Computed values

RPBE ΔSCF on r²SCAN+rVV10 geometries gives a surface W atom (bonded to 10 W, and to F of the adsorbate; level with the adsorbate-free surface's top heavy atom) beside intact adsorbed hexafluoroacetylacetone (enol) on clean W(110) surface (coverage 0.88 per nm²) (remark: its lab check passed, but had no case like this) a W 4f7/2 core-electron binding energy (CEBE) from EF on a scale anchored to one measured line of 31.25 eV and a ΔEB(W 4f7/2) relative to the substrate line of -0.14 eV.